Calculated properties

Formula & Symmetry & Case & Functional & Remark & Result & experiment \\
\hline
γ-InSe & R3m & manganese at the indium position (Mn$_{In}$) (site 2 of 2), on 1 of 14 sublattice sites & HSE06+D3(BJ) & doubtful: the moment doesn't fit the electron count, so bands are partly filled on this k-mesh & calculated largest E$_g$ near the Fermi energy 0.493 eV; calculated occupied-unoccupied gap 0.000 eV; net spin magnetic moment per cell 4.25 μ_B; largest single-site spin moment (m$_{max}$) 4.380 μ_B & undoped InSe (rhombohedral, R3m): band gap = 1.32 eV (indirect) \\
stannite Cu$_2$CdGeTe$_4$ & - & - & DFT-HSE06 & doubtful & calculated largest E$_g$ near the Fermi energy 0.684 eV & - \\
iron titanium oxide Fe$_2$TiO$_5$ & C2/c & - & r²SCAN+rVV10 & - & calculated largest E$_g$ near the Fermi energy 1.664 eV; calculated occupied-unoccupied gap 1.664 eV & Fe2TiO5 (Cmcm): band gap = 2.2 eV (n-type) \\
YGa2AlN4 & Pmm2 & S substituting for N (next to 2 Al and 2 Ga), 25% S & DFT-HSE06 & - & calculated largest E$_g$ near the Fermi energy 1.652 eV; calculated occupied-unoccupied gap 0.000 eV & - \\